LAK on r²SCAN geometries run on amorphous InGaZnO4, In atom (bonded to 5 O; to 6 O without the defect; 2.51 Å from the defect) at an O vacancy holding one H (charge +1; as H on metal; the missing O was bonded to 1 In and 3 Ga; nearest metals Ga at 2.0 Å, Ga at 2.3 Å, Ga at 2.4 Å, In at 2.5 Å and Ga at 3.7 Å) (remark: such values missed their lab check, which had only other elements; a learned potential made the glass) finished: quadrupole coupling C_Q of ¹¹⁵In = 186 MHz